First-principles data

Formula & Case & Functional & Remark & Trap energy ET − EV for the +1/0 transition, with respect to the Si0.5Ge0.5 valence band [eV] & Trap energy ET − EV for the 0/-1 transition, with respect to the Si0.5Ge0.5 valence band [eV] \\
\hline
F-decorated V_O near the interface of SiO2 on Si0.5Ge0.5(001) strained to match Si & located in Si0.5Ge0.5, interface 1 at a distance of 0.3 Å & DFT (r2SCAN) & one site in one model; a metastable level in HSE06; the same calculation in HSE06 missed its lab check & 0.22 & 0.14 \\